Calculated properties

With RPBE, we obtain for rhombohedral NaHf₄P₅ (0001) (R3̄m) an adsorption energy of O by RPBE of 0.05 eV.
Calculations on the (110) surface of MgPd2Sb (Fm-3m) with RPBE yield an adsorption energy of O by RPBE of 0.71 eV, an adsorption energy of CO by RPBE of -0.57 eV and an adsorption energy of O less that of CO by RPBE of 1.28 eV.
Calculations on rhombohedral Li₂Ac₃Rh₇ (0001) (R3̄m) with RPBE yield an adsorption energy of O by RPBE of -0.66 eV.
With RPBE, we obtain for monoclinic Pd₂Ag₄Au₃ (201̄) (Cm) an adsorption energy of O by RPBE of 1.99 eV, an adsorption energy of OOH by RPBE of 4.03 eV and an adsorption energy of O less that of OOH by RPBE of -2.04 eV.
With RPBE, we obtain for the (101) surface of DyNiSi (Pnma) an adsorption energy of O by RPBE of -1.63 eV.
With RPBE, we obtain for the (010) surface of YTi6Rh3 (Cmcm) an adsorption energy of O by RPBE of -1.92 eV.
Calculations on the (100) surface of IrTeSe (Pnma) with RPBE yield an adsorption energy of O by RPBE of 1.81 eV, an adsorption energy of OH by RPBE of 0.52 eV and an adsorption energy of O less that of OH by RPBE of 1.29 eV.
Calculations on the (0001) surface of ScW4N6 (P-31m) with RPBE yield an adsorption energy of O by RPBE of 1.17 eV.
Calculations on the (121) surface of Pd4Sn (I4/m) with RPBE yield an adsorption energy of O by RPBE of 1.66 eV, an adsorption energy of OH by RPBE of 0.75 eV and an adsorption energy of O less that of OH by RPBE of 0.90 eV.
With RPBE, we obtain for monoclinic Pt₂AuBi₆ (001) (Cm) an adsorption energy of O by RPBE of 1.26 eV, an adsorption energy of OH by RPBE of 0.47 eV and an adsorption energy of O less that of OH by RPBE of 0.79 eV.
Calculations on tetragonal PdPt₅Sn₂ (103) (I4mm) with RPBE yield an adsorption energy of O by RPBE of 1.32 eV.
With RPBE, we obtain for hexagonal MgTiW₃N₆ (0001) (P6₃22) an adsorption energy of O by RPBE of -1.98 eV.
Calculations on the (111) surface of L12 ScIr3 (Pm-3m) with RPBE yield an adsorption energy of O by RPBE of -0.26 eV and an adsorption energy of N less that of O by RPBE of -0.78 eV.
Calculations on monoclinic CrRh₂Te₄ (001) (C2/m) with RPBE yield an adsorption energy of O by RPBE of -0.57 eV, an adsorption energy of CO by RPBE of -1.13 eV and an adsorption energy of O less that of CO by RPBE of 0.56 eV.
With RPBE, we obtain for tetragonal MnFeCo₄Ge₂ (100) (P4/mmm) an adsorption energy of O by RPBE of -0.31 eV.
With RPBE, we obtain for hexagonal YNiP (101̄2) (P6₃/mmc) an adsorption energy of O by RPBE of -2.00 eV.
Calculations on the (100) surface of RhSn (P213) with RPBE yield an adsorption energy of O by RPBE of 1.33 eV, an adsorption energy of CO by RPBE of -1.39 eV and an adsorption energy of O less that of CO by RPBE of 2.72 eV.
Calculations on tetragonal CsRh₂Sb₂ (001) (I4/mmm) with RPBE yield an adsorption energy of O by RPBE of 0.65 eV.
Calculations on tetragonal Pd₄S (100) (P4̄2₁c) with RPBE yield an adsorption energy of O by RPBE of 1.21 eV, an adsorption energy of O less that of OOH by RPBE of -2.25 eV and an adsorption energy of OOH by RPBE of 3.46 eV.
Calculations on cubic MgPd₂Sn (110) (Fm3̄m) with RPBE yield an adsorption energy of O by RPBE of 0.68 eV, an adsorption energy of CO by RPBE of -0.53 eV and an adsorption energy of O less that of CO by RPBE of 1.21 eV.
With RPBE, we obtain for orthorhombic RhInSn (010) (Fmmm) an adsorption energy of O by RPBE of 0.71 eV, an adsorption energy of CO by RPBE of -0.89 eV and an adsorption energy of O less that of CO by RPBE of 1.59 eV.